When a Ti self-interstitial in Ruddlesden-Popper Sr<sub>2</sub>TiO<sub>4</sub> in I4/mmm, tetragonal is calculated with DFT-HSE06, the (+4/+3) level relative to the valence band maximum is 3.46 eV and the (+4/+3) level's depth below the conduction band minimum is 0.06 eV. We ran DFT-HSE06 on a Li atom occupying a Zn lattice site in CsTmZnTe<sub>3</sub> in Cmcm, orthorhombic (remark: 4f levels left out) and found that its (0/-1) level relative to the valence band maximum is 0.05 eV and its (0/-1) level's depth below the conduction band minimum is 2.04 eV. We ran r²SCAN with HSE06 band edges on a S-site vacancy in KNbS<sub>2</sub> in P6<sub>3</sub>/mmc, hexagonal and found that its (0/-1) level relative to the valence band maximum is 1.01 eV and its (0/-1) level's depth below the conduction band minimum is 0.28 eV. We ran DFT-HSE06 on a Ge atom occupying a Sb lattice site in half-Heusler TmPtSb (remark: 4f levels left out) and found that its (0/-1) level relative to the valence band maximum is 0.01 eV and its (0/-1) level's depth below the conduction band minimum is 0.60 eV.